Simulation summary

Q: What does PBEsol on rescaled r2SCAN geometries give for a free-standing 0.83 nm thick (101) film of Al3Zr (space group I4/mmm) (D023 structure, 17 atomic layers, both faces Al-terminated and cut 0.49 Å above the next Al layer)?
A: The density of states at the Fermi level is 0.637 states/(eV atom).

Task: estimate the DFT (r2SCAN) result for an O atom (neighbours In at 2.11 Å (which has 5 O), In at 2.23 Å (5 O), In at 2.30 Å (6 O), In at 2.31 Å (6 O); 2.41 Å from the defect) at interstitial H (charge -1; as H on metal; nearest metals In at 1.9 Å, In at 2.0 Å, In at 2.8 Å, Zn at 3.0 Å and In at 3.2 Å) in amorphous indium-zinc oxide (5:1 In:Zn) (remark: such values missed their lab check; a learned potential made the glass; usually not the lowest form at this charge; includes a lasting rearrangement of the glass).
Answer: C_Q(¹⁷O) -4.23 MHz and ηQ 0.42

Task: estimate the r2SCAN-D4/SMD//B3LYP-D4 result for acidic Si–O hydrolysis (cluster: SiF3-OSiH3, model for: SiO2, etchant: aq. H3O⁺) (6 additional explicit H₂O, etchant at 1 mol L⁻¹, associative reaction path) (remark: this method missed its lab check; the change with temperature is unreliable; rough, as its top isn't a saddle; probably too high, as the hydronium must stay beside the bond).
Answer: log10 k (Eyring, per bond, k in s⁻¹, 80 °C, 1 M etchant) 5.9 and log10 k (Eyring, per bond, k in s⁻¹, 160 °C, 1 M etchant) 5.4

Q: What does r2SCAN with half a core hole give for an O atom (neighbours In at 2.05 Å (which has 5 O), In at 2.08 Å (5 O), Zn at 2.22 Å (5 O)) in a-InGaZnO (In:Ga:Zn = 1:3:2) (quenched sample no. 7, free of defects, convolved with a 1 eV broadening function, energies calibrated on the observed peak of ZnO) (remark: such values missed their lab check; a learned potential made the glass)?
A: The E_onset (O K-edge, σ = 0.25 Mb) is 530.30 eV, the O K-edge XAS centroid (528–548 eV) is 538.01 eV, the oxygen K-edge absorption peak energy (1st of 2 peaks) is 531.9 eV and the absorption peak position E_peak at the O K edge (peak 2 of 2) is 537.2 eV.

Q: What does RPBE on r2SCAN+rVV10 geometries give for a shorted capacitor of polar (Pca21) HfO2 (001) between Mo(110) electrodes (10 cation planes thick, bcc Mo strained to fit the film, abrupt single-domain model, polarization counted from cubic fluorite) (remark: the same calculation in HSE06 missed its lab check)?
A: The electron barrier height for polarization directed away from the interface is 1.78 eV, the electron barrier height for polarization directed toward the interface is 2.20 eV, the p-type SBH (polarization away from the interface) is 2.79 eV and the Φp (P pointing toward the interface) is 2.37 eV.

Q: What does r2SCAN+rVV10 give for a gain peak (mostly the antisymmetric C-H stretch of CH3 bonded to N; the lower in wavenumber of 2 such) in the infrared difference spectrum (after less before, reacting groups only, field normal to the surface, 20 cm-1 line width) of the step B-O-H* + Hf(NMe2)4 → B-O-Hf(NMe2)3* + HNMe2 (earlier: BCl3 binds at O-H and loses Cl as HCl, then H2O replaces the grafted group's Cl with OH, releasing HCl (twice)) on α-cristobalite SiO2(101) with 4.9 single silanols per nm² (1.6 nm² cell) (remark: such values missed their lab check in r2SCAN+rVV10; the product may have lower forms)?
A: The harm. freq. is 2991 1/cm.

Q: What does r2SCAN+rVV10 + harmonic transition-state theory on rescaled r2SCAN geometries and vibrations give for N migration by the interstitial mechanism in IrO2 (space group P42/mnm) (at rest N takes a site of O and pushes that atom out, under 1 bar each of NH3 and H2, as if the solution stayed dilute and no compound formed) (remark: not checked against measurements)?
A: The log10 P (permeability in atoms/m/s, T = 100 °C) is -69.7, the log10 P (permeability in atoms/m/s, T = 400 °C) is -27.9 and the log10 P (permeability in atoms/m/s, T = 800 °C) is -8.3.

Q: What does LAK on r2SCAN geometries give for an O atom (bonded to 2 Ga and 1 Zn; 3.55 Å from the defect) at an O vacancy holding one H (charge -1; as H on metal; the missing O was bonded to 1 In, 1 Ga and 1 Zn; nearest metals Ga at 1.5 Å, In at 1.8 Å, Zn at 2.3 Å, In at 3.4 Å and Ga at 3.6 Å) in a-InGaZnO (In:Ga:Zn = 1:4:1) (remark: such values missed their lab check; a learned potential made the glass; metals trap two of the electrons, and in HSE06 such forms are almost never as stable as charge +1)?
A: The C_Q(¹⁷O) is 5.76 MHz.